Calculated properties

cubic Ba₂ZrSnO₆ (Fm-3m)
functional: optB88-vdW
remark: doubtful
Hill-averaged shear modulus GH: 94.89 GPa
modulus of elasticity (Hill average): 235.9 GPa
Poisson's ratio (Hill): 0.243
longitudinal sound speed in the polycrystalline material: 6.541 km/s
polycrystalline shear wave velocity: 3.812 km/s
θD from the mean sound velocity: 513.2 K